## CsCuMoS4 (F-43m)
vdW-DF-cx results
electron band mass: 1.11 m₀

## magnesite (MgCO₃) (R-3c), +3% biaxial strain in the (11-20) plane, other dimensions held
DFT-PBE results
electron band mass: 1.07 m₀

## CdZn₃S₃Se (R3m)
DFT-PBEsol results
electron band mass: 0.14 m₀

## K2FCl (P4/mmm)
DFT (LDA) results
electron band mass: 0.48 m₀

## ordered Sn₀.₅Ge₀.₅N (Ima2), +1.2% shear strain between [001] and [100]
DFT-PBEsol results
electron band mass: 0.26 m₀

## Mg₂CdHgTe₄ (Cm)
DFT-PBE results
electron band mass: 0.11 m₀

## ReSSe (P-1), +2% biaxial strain in the (001) plane
DFT (LDA) results
remark: doubtful
electron band mass: 0.68 m₀

## ordered Sn₀.₁₂₅Ge₀.₈₇₅Se (Cm)
DFT (LDA) results
electron band mass: 0.22 m₀

## B4SbP3 (P-43m), +3% biaxial strain in the (110) plane
GFN1-xTB (tight binding) results
electron band mass: 0.15 m₀

## PbGe₂SiTe₅ (Cm)
GLLB-SC results
remark: doubtful: the gap is so narrow that the bands may be inverted
electron band mass: 0.51 m₀

## cubic SrSnO₃, -2% uniaxial strain along [111]
DFT-PBE results
electron band mass: 0.18 m₀

## NaCsSe (P4/nmm)
DFT-PBEsol results
electron band mass: 0.32 m₀

## CsRbPb₂Br₆ (P4/mmm)
DFT-PBE results
electron band mass: 0.22 m₀

## In4GaP5 (Imm2), -2.4% uniaxial strain along [001]
DFT (r2SCAN) results
electron band mass: 0.09 m₀

## TaVO5 (P2/m), +3% biaxial strain in the (001) plane, other dimensions held
GLLB-SC results
remark: doubtful
electron band mass: 1.70 m₀

## rock-salt SrS, at 3 GPa
DFT-PBE results
electron band mass: 0.41 m₀

## lanarkite-type Pb₂MoO₅, +1% uniaxial strain along [010]
LAK results
electron band mass: 1.07 m₀

## Sr₂ZnN₂ (I4/mmm), +2% biaxial strain in the (100) plane
DFT (LDA) results
electron band mass: 0.31 m₀

## NaZnCO₃F (P-6m2), at 2 GPa
vdW-DF-cx results
electron band mass: 0.43 m₀

## CsRbPb2Cl6 (P4/mmm)
PBE+D3(BJ) results
electron band mass: 0.26 m₀

## Hf₂TiSnS₈ (Cm)
PBE+D3(BJ) results
electron band mass: 0.52 m₀

## ordered Sc₀.₅Al₀.₅N (C2/m), -1.6% biaxial strain in the (010) plane
DFT-PBE results
electron band mass: 0.34 m₀

## SnGeBi₄Te₈, 2D form, +0.75% uniaxial strain in its plane, at right angles to a shortest lattice vector
DFT-PBE results
electron band mass: 0.10 m₀

## Al₃B₅N₈ (Pmm2), at 3 GPa
vdW-DF-cx results
electron band mass: 1.22 m₀